We ran r2SCAN+rVV10//rev-vdW-DF2 on Al(N(CH3)2)3 adsorbed on Al-terminated RuAl(100) precovered with 14.9 Al per nm² (supercell area of 1.61 nm²) (remark: the same calculation in rev-vdW-DF2 missed its lab check on clean surfaces; the surface itself rearranges; the layer is metastable) and found that its surface binding energy of the adsorbate, E_b (negative if bound) is -2.59 eV and its ΔΔE_ads vs. clean surface (positive = weaker binding) is 0.53 eV.